First-principles data

AuGaTe2 (P-3m1) (on the lattice of AuAlTe2) was studied in hybrid DFT (HSE06), where its calculated bandgap energy equals 0.00 eV.
Within WC, In$_{4}$P$_{2}$NSb (R3m, no. 160) (-0.5% isotropic strain within the (0001) plane) is found to have a D(E) averaged from about 0.2 eV below to about 0.2 eV above E$_{F}$ of 0.128 states/eV per atom, a ΔE vs. the undeformed cell of 0.441 meV per atom and a mean in-plane stress (negative in compression) of -0.570 GPa.
RuCuAl$_{2}$ (P4/mmm, no. 123) was studied in DFT (PBEsol), where its lowest zone-center optical phonon frequency (negative if imaginary) equals 147.7 1/cm.
Within PET-OMAD-S (machine-learned potential), TiNbMo$_{4}$ (P2/m, no. 10) is found to have an E$_{f}$ of -0.11 eV atom⁻¹.
Ba$_{2}$TiFeO$_{6}$ (P4/mmm, no. 123) was studied in PET-OMat-S (machine-learned potential), where its bulk modulus K equals 129 GPa.
HfNbN$_{2}$ (C2/m, no. 12) was studied in DFT (PBEsol), where its mean atomic volume equals 10.9 A^3/atom.
Ge$_{3}$C (P3m1, no. 156) was studied in DFT-LDA, where its D(E) averaged from about 0.2 eV below to about 0.2 eV above E$_{F}$ equals 0.117 states/eV per atom.
InGa$_{3}$Al$_{2}$N$_{6}$ (P-4m2, no. 115) (-2.25% isotropic strain within the (110) plane) was studied in DFT (PBE), where its cell parameter a equals 3.238 Å, its lattice constant c equals 13.46 Å, its crystal density equals 5.442 g/cm³, its average distance from each atom to its closest neighbor equals 1.947 Å, its shortest bond length from In to its first coordination sphere equals 2.128 Å and its maximum first-shell bond length around indium equals 2.128 Å.